{"formula": "rhombohedral Mo2S2TeSe", "sg": "R3m", "case": "(1,1) superlattice", "xc": "DFT (LDA)", "directional harmonic mean hole mass ⟨1/mh*⟩⁻¹ [m₀]": 0.880, "Hill shear modulus [GPa]": 40.20, "E_VRH [GPa]": 99.06, "elastic modulus C11 [GPa]": 207.7, "elastic modulus C12 [GPa]": 52.87, "elastic modulus C13 [GPa]": 20.84}
{"formula": "NbWS2Se2", "sg": "Pm", "xc": "DFT (LDA)", "near-Fermi-level density of states (DOS, window half-width ≈ 0.4 eV) [states/eV per atom]": 0.441}
{"formula": "trigonal InGaSb2", "sg": "P3m1", "case": "(3,3) superlattice", "xc": "DFT-r2SCAN", "ΔHf [eV per atom]": -0.20}
{"formula": "orthorhombic SiGe", "sg": "Pmma", "case": "(4,4) superlattice", "xc": "DFT-PBEsol", "average distance between Ge and its 4 nearest neighbours [Å]": 2.424}
{"formula": "monoclinic In2Ga2Sb3As", "sg": "Cm", "case": "(1,1) superlattice", "xc": "DFT-PBEsol", "remark": "doubtful: it includes the strain energy of another functional's geometry", "ΔHf [eV per atom]": -0.09}
{"formula": "rhombohedral K2SeBr3Cl3", "sg": "R3m", "case": "(1,1) superlattice", "xc": "DFT-r2SCAN", "ΔHf [eV per atom]": -1.20}
{"formula": "CsSnClI2", "sg": "P4/mmm", "xc": "DFT-PBE", "directional harmonic mean hole mass ⟨1/mh*⟩⁻¹ [m₀]": 0.063}
{"formula": "orthorhombic HfBiZn", "sg": "Pmmn", "case": "(2,2) superlattice", "xc": "PET-OMat-S (machine-learned potential)", "atomic volume [A^3/atom]": 24.6}
{"formula": "ReO3-type molybdenum trioxide", "sg": "Pm-3m", "lab value": "MoO3 (orthorhombic, Pnma): formation enthalpy -745 kJ/mol, or -1.93 eV/atom (298 K)", "xc": "revPBE", "ΔHf [eV per atom]": -1.83}
{"formula": "AuInSe2", "case": "two-dimensional structure", "xc": "PET-OMat-S (machine-learned potential)", "remark": "doubtful: it includes the strain energy of another functional's geometry", "ΔHf [eV per atom]": -0.28}
{"formula": "hexagonal BaP2", "sg": "P6/mmm", "xc": "DFT-PBE", "atomic volume [A^3/atom]": 24.7}
{"formula": "hexagonal Co6AgIr", "sg": "P-6m2", "case": "(1,1) superlattice", "xc": "DFT-PBEsol", "remark": "doubtful: it includes the strain energy of another functional's geometry", "ΔHf [eV per atom]": 0.17}